single Li atom on freestanding 1T-ZrS2 monolayer with two S vacancies at nearest sites on opposite faces, at the highest point of the minimum-energy path through the sheet
functional: r²SCAN+rVV10
remark: the spin state depends on the k-mesh
Hirshfeld moment of Li: 0.01 μB
net spin moment: 3 μB

single Li atom on free-standing 1H-MoS2 monolayer with a double O_S substitution at one S column, at the site where it adsorbs
functional: r²SCAN+rVV10
remark: the spin state depends on the k-mesh
Hirshfeld moment of Li: 0.00 μB
net spin moment: 1 μB